Simulation summary

Formula & Symmetry & System & Functional & Electron affinity (EA) [eV] \\
\hline
K2PuCl6(110) surface & C2/m, No. 12 & d_slab = 17.6 Å & HSE & 4.87 \\
ZrMoSe4 & - & freestanding sheet & r²SCAN & 5.65 \\
Rb2TeO2F4 & I4/m & (101) surface, 5.1 Å film & HISS+SOC & 1.68 \\
LiSO3F & C2/m & sheet, 1 layer & mBEEF & 1.80 \\